Computed values

Calculations on the complex formed by an O-on-P substitution and a Si-on-In substitution in zincblende InP (charge +1, spin 1/2, about Cs symmetry, nucleus: In with 4 P at 2.55 to 2.58 Å, 4.17 Å from the atom with the most spin, mean of 2 alike) with PBEsol on HSE06 geometries (remark: this charge is never the stable one; the isotropic part lacks core polarization) yield an indium-115 isotropic HFC constant of 50.2 MHz and an anisotropic ¹¹⁵In hyperfine interaction constant b (A∥ = a + 2b) of 3.24 MHz.

With HSE06 hybrid DFT, we obtain for the complex formed by a Hf-on-In substitution and interstitial O in bixbyite In₂O₃ (Ia-3) (charge 0, spin 1/2, on the In site with 6 O at a mean 2.19 Å, about C1 symmetry, nucleus: In with 6 O at 2.10 to 2.23 Å, 2.1 Å from the atom with the most spin) (remark: this charge is never the stable one; the isotropic part lacks core polarization) an indium-115 isotropic HFC constant of -68.3 MHz and an anisotropic ¹¹⁵In hyperfine interaction constant b (A∥ = a + 2b) of -1.77 MHz.